DFT results

Calculations on Cs₄HfO₄ (space group C2/m) with MACE-MPA-0 (machine-learned potential) (remark: without LO-TO splitting) yield a highest optical phonon frequency at Γ of 644 cm^-1. Calculations on ZrIrCuIn (space group F4̄3m) with optPBE-vdW (remark: without LO-TO splitting) yield a highest optical phonon frequency at Γ of 176 cm^-1. With PET-OMAD-S (machine-learned potential), we obtain for HfNb₂Si₂C₅ (space group R3m) (remark: without LO-TO splitting) a highest optical phonon frequency at Γ of 820 cm^-1. Calculations on CuNiSn₈ (space group C222) with PET-OMat-S (machine-learned potential) (remark: without LO-TO splitting) yield a highest optical phonon frequency at Γ of 173 cm^-1.